Within PBEsol+DMFT, Ba2IrCuO6 [I4/m, no. 87] ((100) plane strained biaxially by +2%) is found to have a largest screened d-shell local moment in the paramagnetic phase of 0.806 μ_B, a largest instantaneous d-shell magnetic moment of 0.948 μ_B and a mass enhancement m*/m of 1.329.
Within PBEsol+DMFT, HfNbPtS6 [P3m1] (+1% uniaxial strain along [11-20]) is found to have a largest screened d-shell local moment in the paramagnetic phase of 0.227 μ_B, a largest instantaneous d-shell magnetic moment of 1.683 μ_B and a mass enhancement m*/m of 1.167.
Within PBEsol+DMFT, dimolybdenum boride [P-31m, no. 162] is found to have a largest screened d-shell local moment in the paramagnetic phase of 0.080 μ_B, a largest instantaneous d-shell magnetic moment of 1.740 μ_B and a mass enhancement m*/m of 1.110.
Co4PdCu [P-6, no. 174] was studied in PBEsol+DMFT, where its largest screened d-shell local moment in the paramagnetic phase equals 1.157 μ_B, its largest instantaneous d-shell magnetic moment equals 1.710 μ_B and its mass enhancement m*/m equals 3.006.
Within PBEsol+DMFT, manganese monoxide [Cm, no. 8] is found to have a largest screened d-shell local moment in the paramagnetic phase of 4.809 μ_B and a largest instantaneous d-shell magnetic moment of 4.828 μ_B.
Cu2MnHfS4 [Fmm2, no. 42] was studied in PBEsol+DMFT, where its largest screened d-shell local moment in the paramagnetic phase equals 4.670 μ_B and its largest instantaneous d-shell magnetic moment equals 4.707 μ_B.
Within PBEsol+DMFT, L21 TiCo2Al (+2% strain applied along the [001] axis) is found to have a largest screened d-shell local moment in the paramagnetic phase of 0.337 μ_B, a largest instantaneous d-shell magnetic moment of 1.582 μ_B and a mass enhancement m*/m of 1.638.
Within PBEsol+DMFT, MnPt3Ni4 [P4/mmm, no. 123] ((001) plane strained biaxially by -0.5%) (remark: not the ground state) is found to have a largest screened d-shell local moment in the paramagnetic phase of 3.461 μ_B and a largest instantaneous d-shell magnetic moment of 3.635 μ_B.
Co3AsO8 [R-3m, no. 166] (under 10 GPa pressure) was studied in PBEsol+DMFT, where its largest screened d-shell local moment in the paramagnetic phase equals 0.609 μ_B, its largest instantaneous d-shell magnetic moment equals 1.407 μ_B and its mass enhancement m*/m equals 2.130.
Within PBEsol+DMFT, CoCu2Ti4 [R-3m, no. 166] is found to have a largest screened d-shell local moment in the paramagnetic phase of 0.146 μ_B, a largest instantaneous d-shell magnetic moment of 1.670 μ_B and a mass enhancement m*/m of 1.190.
Ta3NbFe4Co4Ga4 [P-43m, no. 215] ((111) plane strained biaxially by -1.5%) was studied in PBEsol+DMFT, where its largest screened d-shell local moment in the paramagnetic phase equals 0.552 μ_B, its largest instantaneous d-shell magnetic moment equals 1.733 μ_B and its mass enhancement m*/m equals 1.790.
Within PBEsol+DMFT, Y2MnZrS6 [R3, no. 146] ((10-10) plane strained biaxially by +0.8%) is found to have a largest screened d-shell local moment in the paramagnetic phase of 4.763 μ_B and a largest instantaneous d-shell magnetic moment of 4.789 μ_B.